Task: estimate the rev-vdW-DF2 result for the band of the Ru-Mo stretch of Mo bonded to five F and three Ru (mixed with the skeletal bend at Mo bonded to five F and three Ru; motion of the slab's own bonds; one mode per cell) at the reacting site after the step MoF6 → MoF5* + F* on bare Ru(0001) (1.0 nm² cell) (remark: not checked against measurements; the product may have lower forms).
Answer: per-cell infrared absorption intensity for light polarized normal to the surface 7.0 km/mol

Task: estimate the ωB97X-D3(BJ) result for gaseous GeCl3(OtBu)⁺ (doublet, cation of: (tert-butoxy)trichlorogermane) (remark: the ion is at best metastable).
Answer: zero-point vibrational energy 3.506 eV

Q: What does r2SCAN meta-GGA give for interstitial F diffusion in zircon-type ZrSiO4 (path: the lowest for long-range travel along one line, charge -1) (remark: a rival form or path lies close; not checked against measurements)?
A: The diffusion barrier at -1.5% volume change under isotropic (hydrostatic) strain is 0.129 eV, the diffusion barrier at +1.5% volume change under isotropic (hydrostatic) strain is 0.140 eV, the migration energy at -2% biaxial strain in the (001) plane is 0.046 eV, the migration energy at +2% biaxial strain in the (001) plane is 0.242 eV, the migration energy at -1% strain under uniaxial stress along [100], most favorable orientation is 0.106 eV and the migration energy at +1% strain under uniaxial stress along [100], most favorable orientation is 0.154 eV.

Q: What does HSE06 on r²SCAN+rVV10 geometries give for rock salt-type AlN:Ca,Zr (8.33% Ca, 8.33% Zr, relative to all cations) (no applied stress, one SQS realization with cell contents Al40Ca4Zr4N48) (remark: this method missed its lab check)?
A: The theoretical electronic band gap (counting any defect levels) is 3.08 eV.

Q: What does r²SCAN+rVV10 on rescaled rev-vdW-DF2 geometries give for substitutional F at the Si site 3.8 Å below the Co/Si-terminated CoSi2(110) surface (remark: the same calculation in rev-vdW-DF2 missed its lab check on pure metals)?
A: The reaction energy for substituting F for Si, consuming HF(g) and yielding ½ H2(g) and Si(s) is 3.12 eV.

Task: estimate the harmonic transition-state theory on r²SCAN+rVV10//rev-vdW-DF2 result for the surface reaction SiI2N(CH3)2(a) → SiIN(CH3)2(a) + I(a) on the Si termination of hexagonal MoSi2(10-11) (remark: the same calculation in rev-vdW-DF2 missed its lab check on barriers).
Answer: log10(k_f/s⁻¹) at 200 °C 12.3, log10(k_f/s⁻¹) at 300 °C 12.3 and log10(k_f/s⁻¹) at 400 °C 12.3

Task: estimate the ωB97M-V/SMD//B3LYP-D4 result for the oxidation of the Si–Ge bond in the SiGe cluster model Si(GeH3)F2-GeH3 by HO2⁻ in water (3 additional explicit water molecules, 1 M etchant, stepwise oxidation) (remark: this method missed its lab check; another path, with a much lower barrier, may be taken instead; ωB97M-V's barriers for Ge and SiGe are far above those from measured etch rates).
Answer: gas-phase electronic energy term in the Gibbs free energy barrier ΔG‡ at 25 °C 30.6 kJ mol⁻¹, solvation part of ΔG_act (continuum model, T = 25 °C) 1.9 kJ mol⁻¹, zero-point component ΔE_ZPE of the Gibbs activation energy at 25 °C -5.3 kJ mol⁻¹, thermal enthalpy contribution to the Gibbs free energy of activation at 25 °C -0.2 kJ mol⁻¹ and entropic component of the activation free energy (−TΔS, 25 °C) 1.1 kJ mol⁻¹

Task: estimate the r2SCAN meta-GGA result for a Zn atom (bonded to 6 O; to 5 O without the defect; 3.98 Å from the defect) at interstitial H (charge -1; as H on metal; nearest metals Zn at 1.7 Å, Zn at 1.8 Å, In at 2.2 Å, Zn at 2.5 Å and In at 3.2 Å) in amorphous InGaZnO4 (a-InGaZnO4) (remark: not checked against measurements; a learned potential made the glass; usually not the lowest form at this charge; without the cell's charged background, about 0.2 eV higher per unit of positive charge; with the core hole its sign may differ).
Answer: initial-state Zn 1s core-level shift (CLS) from the mean Zn binding energy in the defect-free film -0.18 eV and initial-state Zn 1s core-level binding energy shift relative to the same atom in the defect-free structure -0.27 eV